{"formula": "IrTa", "sg": "I41/amd", "case": "(110) face, 9.6 Å thick film", "xc": "r²SCAN+rVV10", "density of electronic states g(E) within roughly 0.2 eV on either side of the Fermi level [states/eV per atom]": 0.674}
{"formula": "AgMo5", "sg": "C2/m", "case": "(100) face, 7.7 Å thick film", "xc": "r²SCAN", "density of electronic states g(E) within roughly 0.2 eV on either side of the Fermi level [states/eV per atom]": 0.745}
{"formula": "ZrHfAsP", "sg": "P-3m1", "case": "(11-20) face, 3.7 Å thick film", "xc": "HSE06", "density of electronic states g(E) within roughly 0.2 eV on either side of the Fermi level [states/eV per atom]": 0.341}
{"formula": "MAX-phase GaV2C", "xc": "r²SCAN+SOC", "density of electronic states g(E) within roughly 0.2 eV on either side of the Fermi level [states/eV per atom]": 0.567}
{"formula": "Ga3NPSb", "sg": "Imm2", "case": "(100) surface, 3.7 Å film", "xc": "r²SCAN+D3(BJ)-ATM", "density of electronic states g(E) within roughly 0.2 eV on either side of the Fermi level [states/eV per atom]": 0.169}
{"formula": "Ru2Rh2NiAl5", "sg": "P4mm", "case": "(110) surface, 8.4 Å film", "xc": "GAM", "density of electronic states g(E) within roughly 0.2 eV on either side of the Fermi level [states/eV per atom]": 0.518}
{"formula": "Ti2CaN3", "sg": "Immm", "case": "(010) face, 8.3 Å thick film", "xc": "r²SCAN", "density of electronic states g(E) within roughly 0.2 eV on either side of the Fermi level [states/eV per atom]": 0.345}
{"formula": "Al12Ni", "sg": "Im-3", "case": "(001) face, 3.7 Å thick film", "xc": "r²SCAN+rVV10", "density of electronic states g(E) within roughly 0.2 eV on either side of the Fermi level [states/eV per atom]": 0.360}
{"formula": "TiZrGeSi3", "sg": "C2", "case": "(100) face, 4.3 Å thick film", "xc": "WC", "density of electronic states g(E) within roughly 0.2 eV on either side of the Fermi level [states/eV per atom]": 0.452}
{"formula": "WSnS2Se2", "sg": "Cm", "case": "sheet, 3 layers", "xc": "r²SCAN+rVV10", "density of electronic states g(E) within roughly 0.2 eV on either side of the Fermi level [states/eV per atom]": 0.305}
{"formula": "La3ZnIn2", "sg": "P4/mmm", "case": "(110) surface, 8.0 Å film", "xc": "HSE03+SOC", "density of electronic states g(E) within roughly 0.2 eV on either side of the Fermi level [states/eV per atom]": 1.057}
{"formula": "GaAu2Mg", "sg": "P63/mmc", "case": "(10-10) face, 7.6 Å thick film", "xc": "r²SCAN+SOC", "remark": "doubtful", "density of electronic states g(E) within roughly 0.2 eV on either side of the Fermi level [states/eV per atom]": 0.326}
{"formula": "CrWB", "sg": "Immm", "case": "(100) face, 7.6 Å thick film", "xc": "HISS", "density of electronic states g(E) within roughly 0.2 eV on either side of the Fermi level [states/eV per atom]": 0.328}
{"formula": "CuTi6Te2", "sg": "P-62m", "case": "(10-10) face, 12.2 Å thick film", "xc": "HISS", "density of electronic states g(E) within roughly 0.2 eV on either side of the Fermi level [states/eV per atom]": 0.515}
{"formula": "Ru2LaGeSi", "sg": "I4mm", "case": "(100) face, 4.2 Å thick film", "xc": "HSE12", "density of electronic states g(E) within roughly 0.2 eV on either side of the Fermi level [states/eV per atom]": 0.533}
{"formula": "MnS5F", "sg": "P1", "case": "nanosheet, thickness 1 layer", "xc": "LDA", "density of electronic states g(E) within roughly 0.2 eV on either side of the Fermi level [states/eV per atom]": 0.299, "DOS spin polarization near EF [%]": 21.66, "largest on-site spin moment [Bohr magnetons]": 4.002}
{"formula": "Co2YGe2", "sg": "P4/nmm", "case": "(100) face, 6.0 Å thick film", "xc": "HSEsol", "density of electronic states g(E) within roughly 0.2 eV on either side of the Fermi level [states/eV per atom]": 0.313}
{"formula": "V5Se4", "sg": "I4/m", "case": "(101) surface, 9.2 Å film", "xc": "PBEsol", "density of electronic states g(E) within roughly 0.2 eV on either side of the Fermi level [states/eV per atom]": 0.820}
{"formula": "Co2Ir3", "sg": "R-3m", "case": "(10-11) face, 4.6 Å thick film", "xc": "r²SCAN", "remark": "doubtful", "density of electronic states g(E) within roughly 0.2 eV on either side of the Fermi level [states/eV per atom]": 1.134}
{"formula": "WPt5", "sg": "R32", "case": "(10-10) surface, 4.2 Å film", "xc": "r²SCAN", "density of electronic states g(E) within roughly 0.2 eV on either side of the Fermi level [states/eV per atom]": 0.798}
{"formula": "SnPd5Te2", "sg": "I4/mmm", "xc": "r²SCAN+D3(BJ)", "density of electronic states g(E) within roughly 0.2 eV on either side of the Fermi level [states/eV per atom]": 0.358}
{"formula": "Ni2CoTe2", "sg": "Ibam", "case": "(010) face, 20.7 Å thick film", "xc": "r²SCAN+rVV10", "density of electronic states g(E) within roughly 0.2 eV on either side of the Fermi level [states/eV per atom]": 0.630}
{"formula": "Cu9Ag", "sg": "C2/m", "case": "(100) face, 4.0 Å thick film", "xc": "r²SCAN", "remark": "doubtful", "density of electronic states g(E) within roughly 0.2 eV on either side of the Fermi level [states/eV per atom]": 0.373}
{"formula": "Au4Sr5Ge", "sg": "P4/mmm", "xc": "PBEsol", "density of electronic states g(E) within roughly 0.2 eV on either side of the Fermi level [states/eV per atom]": 0.637}
{"formula": "Ta3Nb4", "sg": "I4/mmm", "case": "(110) surface, 9.3 Å film", "xc": "r²SCAN+SOC", "density of electronic states g(E) within roughly 0.2 eV on either side of the Fermi level [states/eV per atom]": 1.329}
{"formula": "ScNbSi", "sg": "P4/nmm", "case": "(001) surface, 14.6 Å film", "xc": "r²SCAN", "density of electronic states g(E) within roughly 0.2 eV on either side of the Fermi level [states/eV per atom]": 0.812}
{"formula": "Ti3HfAs2P2", "sg": "P3m1", "case": "(11-20) face, 7.1 Å thick film", "xc": "optB88-vdW", "density of electronic states g(E) within roughly 0.2 eV on either side of the Fermi level [states/eV per atom]": 0.767}
{"formula": "FeCr2S4", "sg": "C2/m", "case": "(010) surface, 4.7 Å film", "xc": "r²SCAN", "remark": "doubtful", "density of electronic states g(E) within roughly 0.2 eV on either side of the Fermi level [states/eV per atom]": 0.280, "DOS spin polarization near EF [%]": -99.85, "largest on-site spin moment [Bohr magnetons]": 3.414}
{"formula": "Ni8PtCo4", "sg": "C2/m", "case": "(110) face, 9.6 Å thick film", "xc": "HSE06", "density of electronic states g(E) within roughly 0.2 eV on either side of the Fermi level [states/eV per atom]": 0.204, "DOS spin polarization near EF [%]": 7.43, "largest on-site spin moment [Bohr magnetons]": 2.304}
{"formula": "ZrCo4P2", "sg": "P42/mnm", "case": "(001) surface, 8.7 Å film", "xc": "PBEsol", "density of electronic states g(E) within roughly 0.2 eV on either side of the Fermi level [states/eV per atom]": 1.177, "DOS spin polarization near EF [%]": -28.14, "largest on-site spin moment [Bohr magnetons]": 0.966}
{"formula": "CaLaSi2", "sg": "Cmcm", "case": "(001) surface, 13.1 Å film", "xc": "r²SCAN", "density of electronic states g(E) within roughly 0.2 eV on either side of the Fermi level [states/eV per atom]": 0.421}
{"formula": "VTa3", "sg": "Fm-3m", "case": "(110) face, 9.1 Å thick film", "xc": "LDA", "density of electronic states g(E) within roughly 0.2 eV on either side of the Fermi level [states/eV per atom]": 1.352}